{"formula": "TiO2 in the rutile structure with Y on 2 of the Ti sites and 1 O site left vacant in 8 formula units", "case": "most stable configuration found, (110)-oriented film coherently strained on IrO2, P1 symmetry, ideal rutile axes with a ≤ b", "xc": "LDA", "remark": "not checked against measurements; the rutile cell may be better seen as another phase, as it has trigonal-prismatic sites; the rutile cell is partly reconstructed; for one orientation of the dopants", "cell volume per formula unit [Å3]": 32.47, "max. cell-angle deviation from 90° [degrees]": 9.0}